First-principles data

crystal & space group & system & method & remark & result \\
\hline
α-cristobalite SiO2(101) at a single-silanol coverage of 4.9 groups/nm² & - & etch step (*O)2HfF2 + HF(g) + H2O(g) → (*O)HfF3 + *OH + H2O(g) (HF breaking the Hf-O back bond, with H2O as the proton's relay; once the site has reacted with 1 HF; Hf in place of the reacting Si atom; the site also has a dative bond to *OH), 1.63 nm² slab model & transition-state theory on RPBE//r2SCAN+rVV10 & r2SCAN+rVV10 missed its lab check on barriers; a lower path may exist; the products lie above the transition state; the saddle may be that of another motion & log10 of the rate constant of crossing the barrier in s⁻¹ (from an intermediate, 25 °C) 4.3; log10 of the rate constant of crossing the barrier in s⁻¹ (from an intermediate, 250 °C) 8.2; log10 of the rate constant of crossing the barrier in s⁻¹ (from an intermediate, 600 °C) 10.3 \\
non-crystalline InGaZnO4 formed by cooling at 3 kelvin per picosecond & - & Zn atom (bonded to 4 O; 3.27 Å from the defect) at interstitial H (charge +1; as a hydroxyl; nearest metals Zn at 2.5 Å, In at 2.6 Å, Ga at 2.9 Å, Zn at 2.9 Å and Zn at 3.1 Å) & DFT-r2SCAN & such values missed their lab check; a learned potential made the glass; includes a lasting rearrangement of the glass & C_Q(⁶⁷Zn) 21.3 MHz; asymmetry η_Q of the quadrupole coupling tensor 0.41 \\
unsupported 8-cation-layer (110) slab cleaved from ferroelectric o-HfO2 (Pca21) & - & unpassivated surfaces, 2×1 lateral cell, c as the polar axis & r2SCAN+rVV10 & not checked against measurements & mean bond length in cation plane 1 from each surface, averaged over both sides 2.061 Å; mean bond length in cation plane 2 from each surface, averaged over both sides 2.126 Å; mean bond length in cation plane 3 from each surface, averaged over both sides 2.126 Å; mean bond length in cation plane 4 from each surface, averaged over both sides 2.131 Å \\
elementary step MoI2* + * → MoI* + I* on Mo(111) & - & - & rev-vdW-DF2 & - & stretched Mo-I bond length in the TS geometry (bond breaking) 4.33 Å; ν_imag of the transition state (magnitude, slab frozen) 34 cm⁻¹; net charge on the adsorbate at the saddle point (Bader partitioning) -0.91 e; ZPE(TS) − ZPE(reactant state) -0.01 eV \\
hydroxylated α-Al2O3(0001), with 15.3 bridging OH per nm² & - & Al atom (in C2H6AlO3; bonded to 2 C and O, and to 2 O of the surface) of the adsorbed product of the step O-AlMe2* + O3 → O-AlMe(CH2-OOOH)* (earlier: AlMe3 monomer binds at O-H and loses Me as CH4), coverage 0.73 per nm² & r2SCAN ΔSCF on r2SCAN+rVV10 geometries & not checked against measurements; the product may have lower forms & aluminum 2p3/2 core-electron binding energy shift (ΔCEBE) from Al bonded to 3 C in an isolated Al(CH₃)₃ molecule -2.06 eV; initial-state part of the Al 2p3/2 shift (relative to Al bonded to 3 C in gaseous AlMe3) -0.93 eV; final-state (screening) part of the Al 2p3/2 shift (relative to Al bonded to 3 C in gaseous AlMe3) -1.13 eV \\
gaseous NbFCl & - & name: chlorofluoroniobium & binary-encounter-Bethe (BEB) theory on Hartree-Fock orbitals with an ωB97M-V threshold & not checked against measurements; Hartree-Fock's electronic state may differ from DFT's & electron-impact ionization rate constant (Maxwellian EEDF, T_e = 2 eV) 3.4e-16 m³/s; electron-impact ionization rate constant (Maxwellian EEDF, T_e = 3 eV) 2.3e-15 m³/s; electron-impact ionization rate constant (Maxwellian EEDF, T_e = 5 eV) 1.3e-14 m³/s; electron-impact ionization rate constant (Maxwellian EEDF, T_e = 10 eV) 6.3e-14 m³/s \\
cubic Si & No. 227 & [111] compression with full transverse and shear relaxation & DFT-r2SCAN & - & lateral strain ε_lat parallel to [1-10] at 0.8% axial shortening 0.1 %; lateral strain ε_lat parallel to [1-10] at 2% axial shortening 0.4 %; lateral strain ε_lat parallel to [1-10] at 4% axial shortening 0.7 %; lateral strain ε_lat parallel to [1-10] at 6% axial shortening 1.2 %; lateral strain ε_lat parallel to [1-10] at 8% axial shortening 1.6 %; lateral strain ε_lat parallel to [1-10] at 10% axial shortening 2.0 % \\
slab model of the tetragonal HfO2 (101) surface (P42/nmc, free-standing, 6 cation layers) & - & Miller indices referred to a 3.6 × 3.6 × 5.2 Å cell, clean surfaces, 2 La substituting for Hf and 1 O vacancy per 45 Å² cell, dopants in the central layers & r2SCAN+rVV10 & not checked against measurements; includes the doped film's leaving its phase; the k-mesh can miss a band edge & ionization energy of the surface with the higher vacuum level 6.91 eV; ionisation potential referenced to the lower of the two faces' vacuum levels 6.43 eV; depth of the conduction band minimum below the higher of the two surface vacuum levels 2.61 eV; EA (lower-vacuum-level face) 2.13 eV; theoretical band gap (counting any surface states) 4.30 eV \\
homogeneous gas-phase silylation step AlCl3 + Si2H6 → Al(SiH3)Cl2 + SiH3Cl & - & - & transition-state theory with Eckart tunneling on ωB97M-V//ωB97X-D3(BJ) & not checked against measurements; part of the path wasn't followed, so the barrier may be higher & log10(k_∞/k_coll) at 100 °C -20.9; log10(k_∞/k_coll) at 200 °C -17.6; log10(k_∞/k_coll) at 300 °C -15.3; log10(k_∞/k_coll) at 400 °C -13.8 \\
pre-reaction complex for the gas-phase abstraction reaction MoF5 + H → MoF4 + HF & - & in the S = 1 spin state & r2SCAN-D4//ωB97X-D3(BJ) & not checked against measurements & enthalpy change from the free reactants at 298 K 0.7 kJ/mol \\
unsupported 5-cation-layer (100) slab cleaved from ferroelectric o-ZrO2 (Pca21) & - & polar axis: c, adsorbates: none & HSE06 on r2SCAN+rVV10 geometries & not checked against measurements & E(parent bulk) − E(monoclinic P21/c bulk) 62.7 meV per cation \\
dissociation of adsorbed NO into adsorbed N and O on Ir(211) & - & - & optB88-vdW//rev-vdW-DF2 & the same calculation in rev-vdW-DF2 missed its lab check; a much lower path may exist; no saddle was found on the path & peak energy of the proposed reaction pathway with respect to the adsorbed reactant 1.10 eV \\
2H-MoS2 (space group P63/mmc) with V replacing 4.17% of the Mo atoms (7.7×10²⁰ cm⁻³) & - & bulk layered compound, periodic impurities in the neutral charge state, lattice vectors from r2SCAN+rVV10 before doping, SOC off & TASK on r2SCAN+rVV10 geometries & not checked against measurements & depth of the Fermi level below the VBM 0.364 eV; height of the conduction-band minimum (CBM) above the Fermi energy 1.529 eV \\
rhombohedral YOF & - & point defect As_Y, atoms exchanged with reservoirs of the pure elements & rev-vdW-DF2 with HSE06 band edges & not checked against measurements & E_form (E_F at midgap) 7.27 eV; stable charge state q at midgap E_F 0.00 e \\
orthorhombic Rh2Si & No. 62 & rhodium-on-silicon-site plus silicon monovacancy pair & PBEsol + transition-state theory with r2SCAN vibrations & the same calculation in r2SCAN missed its lab check on diffusion in compounds; a lower path may exist & log10 of the defect diffusion coefficient along the b axis in cm²/s at 300 °C -24.8 \\
cubic In2O3 & - & point defect Cu_In, charge 0, spin 1, on the In site with 6 O at a mean 2.18 Å, about S6 symmetry, nucleus: Cu with 6 O at 2.05 to 2.06 Å, part of the defect and with the most spin & PBEsol on HSE06 geometries & transition-metal guests' couplings missed their lab check; the orbital term is left out, and may be large & axial hyperfine parameter b of copper-63 (A∥ = a_iso + 2b) -17.6 MHz \\
isolated Mo adatom on Ru(0001) at an A step (square microfacet) & - & - & DFT-PBEsol & - & distance to the nearest Ru atom at the step's foot 2.41 Å; Bader charge at the step's foot 0.54 e; absolute Hirshfeld spin magnetic moment at the base of the step 0.00 μB \\
the reaction CH2* → CH* + H* on Ni-terminated δ-Ni2Si(100) (axes b < a < c) & - & - & r2SCAN+rVV10//rev-vdW-DF2 & not checked against measurements & ΔE_r (each adsorbed species calculated separately) 0.25 eV \\
reaction Al(C2H5)(acac)* → Al(acac)* + C2H5* on Al-terminated RuAl(100) & - & acac: acetylacetonate & harmonic transition-state theory on RPBE//rev-vdW-DF2 & - & log10 of the rate constant of the forward reaction in s⁻¹ at 200 °C -5.6; log10 of the rate constant of the forward reaction in s⁻¹ at 300 °C -2.5; log10 of the rate constant of the forward reaction in s⁻¹ at 400 °C -0.3; 300 °C reverse rate constant per site at unit coverages, log10(k/s⁻¹) 2.8 \\
gas-phase reaction GaF3(AsH3) → GaF3 + AsH3 & - & - & ωB97M-V//PBE0-D3(BJ) & this method missed its lab check & enthalpy of bond dissociation at 298 K 67.3 kJ/mol; reaction Gibbs free energy at 298 K and 1 bar 28 kJ/mol; reaction Gibbs free energy at 500 K and 1 bar 0.0 kJ/mol; reaction Gibbs free energy at 700 K and 1 bar -28 kJ/mol \\
silicon (space group Fd-3m) substitutionally doped with aluminum to 9.2×10²⁰ atoms/cm³ (1.85 atomic percent) & - & neutral dopants in a periodic supercell, undoped r2SCAN lattice parameters, without SOC & DFT-r2SCAN & not checked against measurements & rigid-band Fermi energy measured downward from the valence band edge of the dopant-free host at matched hole density 0.286 eV; Fermi-level density of states N(E_F) for the same number of holes in rigid host bands 5.1e+21 per eV per cm³ \\
gas-phase dissociative electron attachment e⁻ + SnCl(NMe2)2 → SnCl(NMe2) + NMe2⁻ & - & - & PBE0-D3(BJ)//ωB97X-D3(BJ) & not checked against measurements & 0 K thermochemical threshold energy 0.30 eV \\
interstitial H in amorphous In-Ga-Zn oxide (In:Ga:Zn = 5:1:3) & - & 168-atom sample no. 1 & HISS & a learned potential made the glass; the activation energy is too high, to judge by measurements & long-range migration barrier from the lowest-energy site, charge state +1 1.51 eV \\
bare copper(111) & - & reaction SiH3(NiPr2) → SiH2(NiPr2)* + H* (SiH3(NiPr2) = (diisopropylamino)silane) at a full inhibitor layer of butanethiol (bound by BuSH → C4H9S* + ½ H2; 6.1 per nm²), slab cell with a surface area of 1.48 nm² & optB88-vdW//r2SCAN+rVV10 & not checked against measurements; a surface atom is drawn up, over an unknown barrier; from a constrained structure, not a true saddle & ΔE‡ relative to the separated reactants 2.67 eV; activation energy from the adsorbed state 3.21 eV \\